elementary step CHCHC* + * → CHC* + CH* on Mo(321) by optB88-vdW//rev-vdW-DF2 (remark: the same calculation in rev-vdW-DF2 missed its lab check) -> activation energy from the adsorbed reactant 1.05 eV
dissociation of SiI₃N(C(CH₃)(NCH₃))(CH₃)* into SiI₂N(C(CH₃)(NCH₃))(CH₃)* and I* on Co/Si-terminated CoSi(100) by optB88-vdW//rev-vdW-DF2 (remark: the same calculation in rev-vdW-DF2 missed its lab check; a lower, chelated state may have been missed; the saddle is mainly another motion than the bond's breaking; the top lies below the separated reactants or products) -> activation energy from the adsorbed reactant -0.01 eV